First-principles data

[r2SCAN+rVV10] Sr2SnGeF8 [P4mm]: density = 4.871 g/cm³, mean distance to the nearest neighbour = 2.204 Å, lattice constant a = 4.178 Å, lattice constant c = 10.13 Å, mean distance from the Sr site to its 13 nearest neighbours = 2.775 Å
[PBE] Hf1 O8 V2 W1 [Cmmm], AFM, alternating (001) planes: density = 7.307 g/cm³, mean distance to the nearest neighbour = 1.973 Å